First-principles data

one-shot HSE06 on r2SCAN+rVV10 orbitals and geometries gives a substrate-free ZrO₂ film with a thickness of 6 cation layers, cut parallel to the (100) plane of the polar Pca21 crystal (polar c axis, 1×2 surface cell (51 Å²), unpassivated, 1 Ba_Zr + 1 V_O per cell, Ba in the surface cation layer) (remark: not checked against measurements; the doped film is only metastable) a Ba solution energy with rock-salt BaO as the Ba source and monoclinic ZrO₂ as the sink of -1.124 eV per Ba.